First-principles data

- Re atom at the [1-210]-axis symmetric tilt grain boundary on the (10-11) plane of hcp Ru, one solute atom per 0.66 nm²: r2SCAN (remark: this method missed its lab check) segregation energy from a substitutional site in bulk Ru (negative if bound) (most stable site) -0.07 eV